| Compound | Symmetry | System | Functional | Result |
|---|---|---|---|---|
| In3PAsSb | P-4m2 | neutral In(i), 24-atom cell | hybrid DFT (HSE06) | calculated occupied-unoccupied gap 0.000 eV |
| YCuSnS3 | Ama2 | Hg(Cu), 1 in 6 | hybrid DFT (HSE06) | calculated occupied-unoccupied gap 0.000 eV |
| Ta2O5 | Cmmm | Mo(Ta), 25% Mo | hybrid DFT (HSE06) | calculated occupied-unoccupied gap 1.062 eV; total spin magnetic moment of the cell 1 Bohr magnetons; largest local magnetic moment (spin contribution) 0.864 Bohr magnetons |
| Ti4VGa3 | I4/mmm | - | DFT (r2SCAN) | calculated occupied-unoccupied gap 0.000 eV |
| Na2AuSn3 | P6_3/mmc | neutral Au(Na) (6-fold site), 24-atom cell | mBEEF | calculated occupied-unoccupied gap 0.000 eV |
| Hg7Se3Te4 | Cm | Li(Hg) (site 6 of 7), 1 in 21 | hybrid DFT (HSE06) | calculated occupied-unoccupied gap 0.000 eV |
| In3Ga4AsSb6 | Cm | - | hybrid DFT (HSE06) | calculated occupied-unoccupied gap 0.016 eV |
| Mg3MnO4 | Pmmm | F substituting for O (site 1 of 3), 1 in 16 | B3LYP | calculated occupied-unoccupied gap 0.000 eV |
| ZrP2O6F2 | P-3 | neutral F interstitial, 33-atom cell | DD-RSH-CAM | calculated occupied-unoccupied gap 1.582 eV; largest local magnetic moment (spin contribution) 0.246 Bohr magnetons |
| Sc3ZnN | Imma | neutral N vacancy, 30-atom cell | hybrid DFT (HSE06) | calculated occupied-unoccupied gap 0.000 eV |
| monoclinic Ga2S3 | - | Bi(S) (site 2 of 3), 1 in 18 | DFT (LDA) | calculated occupied-unoccupied gap 0.000 eV |
| NaCdAs | Pnma | Sn(As), 25% Sn | hybrid DFT (HSE06) | calculated occupied-unoccupied gap 0.000 eV |
| Ga7N4P3 | Cm | As substituting for N (site 2 of 4), 1 in 12 | r2SCAN+rVV10 | calculated occupied-unoccupied gap 0.000 eV |
| Sc4CSn2 | I4/mmm | - | DFT (r2SCAN) | calculated occupied-unoccupied gap 0.000 eV |
| B20 CoSi | P213 | In substituting for Co, 1 in 16 | DFT (r2SCAN) | calculated occupied-unoccupied gap 0.000 eV |
| NbAs2 | C2/m | Ga(As) (8-fold site), 1 in 24 | BEEF-vdW | calculated occupied-unoccupied gap 0.000 eV |